HSE06 ΔSCF on r2SCAN+rVV10 geometries run on hydroxylated (0001) slab of wurtzite ZnO (bridging OH: 5.6 nm⁻²), C atom (bonded to 3 H and Si; one of 3 alike) of intact adsorbed SiMe3(NMe2), coverage 0.92 per nm² (remark: its lab check passed, but had no case like this; the slab has an unscreened polarization field; the slab's own field lowers the top's lines by roughly 0.2 eV against the substrate's; a bond of the surface opens) finished: EB(C 1s) (adsorbate-free surface E_vac = 0, calibrated to one experimental line) = 288.45 eV
HSE06 ΔSCF on r2SCAN+rVV10 geometries run on bare monoclinic-phase HfO2 (-111) substrate, C atom (bonded to 3 H and N; C-N 1.46 Å) of intact adsorbed Sn(NMe2)4, coverage 0.76 per nm² (remark: its lab check passed, but had no case like this) finished: EB(C 1s) (adsorbate-free surface E_vac = 0, calibrated to one experimental line) = 290.90 eV